First-principles data

formula, symmetry, system, theory, remark, ΔE_sub [eV]
ordered Sc0.4Al0.6N, #44, "P dopant on a N site (next to 4 Al), 1/25 substitution", HSE06 hybrid DFT, doubtful: it includes the strain energy of another functional's geometry, 2.75
HfZrC, #156, "O dopant on a C site, 1/9 substitution", r2SCAN meta-GGA, -, -3.39
mitrofanovite Pt3Te4, #166, "Se dopant on a Te site (site 2 of 2), 1/16 substitution", HSE06+D3(BJ), doubtful: it includes the strain energy of another functional's geometry, 0.22
Al2SnWO8, #8, "Bi dopant on a Sn site, 1/4 substitution", mBEEF, doubtful: it includes the strain energy of another functional's geometry, 3.10
In7AsSb6, #119, "Sn dopant on an In site (site 2 of 4), 1/14 substitution", HSE06 hybrid DFT, doubtful: it includes the strain energy of another functional's geometry, 1.05
AgNb3O8, #8, "P dopant on an O site (site 7 of 8), 1/24 substitution", r2SCAN meta-GGA, -, 6.06
ordered MoSe1.5Te0.5, #6, "W dopant on a Mo site (next to 2 Mo, 5 Se and 1 Te), 1/8 substitution", r2SCAN meta-GGA, doubtful: it includes the strain energy of another functional's geometry, 0.36
ordered HfSnS2.5Se1.5, #6, "Cl dopant on a S site (site 2 of 5), 1/10 substitution", DFT-LDA, doubtful: it includes the strain energy of another functional's geometry, -0.39
Mo4Cr3, Cmmm, "Pb substituting for Mo (14-fold site), 1 in 16", vdW-DF-cx, doubtful: it includes the strain energy of another functional's geometry, 2.03
Sn3As2Se6, P-3, "Ag substituting for Sn (6-fold site), 1 in 9", MS-PBEl, doubtful: it includes the strain energy of another functional's geometry, 0.61
Pt2Zn3Sn2, #194, "Al dopant on a Zn site (9-fold site), 1/18 substitution", r2SCAN meta-GGA, -, -0.56
NaPt3O4, Pm-3n, "P substituting for O, 1 in 16", DFT (PBEsol), -, 2.08
In2AlAs2Sb, #119, "S dopant on an As site, 1/10 substitution", DFT-LDA, doubtful: it includes the strain energy of another functional's geometry, -0.37
coesite (SiO2), -, "Se dopant on a Si site (site 2 of 2), 1/8 substitution", r2SCAN meta-GGA, -, 9.08
B3Si, #12, "Hg dopant on a B site (site 4 of 4), 1/48 substitution", DFT-LDA, doubtful: it includes the strain energy of another functional's geometry, 5.76
BiSbSe2Te, #2, "Br dopant on a Se site (next to 2 Bi and 1 Sb), 1/12 substitution", MACE-MPA-0+D3(BJ) (machine-learned potential), -, -0.52
Sc2AlN3, #59, "In dopant on a Sc site (site 2 of 2), 1/16 substitution", HSE06 hybrid DFT, doubtful: it includes the strain energy of another functional's geometry, 5.08
PdTl2, #140, "Pt dopant on a Pd site, 1/8 substitution", DFT-LDA, doubtful: it includes the strain energy of another functional's geometry, 0.26
Ni2In3, #164, "Zr dopant on an In site (11-fold site), 1/27 substitution", HSE06 hybrid DFT, doubtful, -0.13
Hf2ZrRhAu2Al3, #38, "Ta dopant on a Zr site, 1/4 substitution", PET-OMAD-S (machine-learned potential), -, 1.26
La2Pt3Sn, #194, "Al dopant on a Sn site, 1/6 substitution", r2SCAN meta-GGA, -, -0.17
Hf4Mn, #87, "Zr dopant on a Hf site, 1/20 substitution", r²SCAN-L, -, 0.05
D022 VPd3, -, "Pb dopant on a Pd site (site 1 of 2), 1/24 substitution", PET-OMat-S (machine-learned potential), -, 0.82
MnZn2O3, Cc, "Se substituting for O (site 1 of 3), 1 in 18", DFT (PBEsol), doubtful: it relaxed to a cell whose proportions differ from the given one's by over 8%, 2.50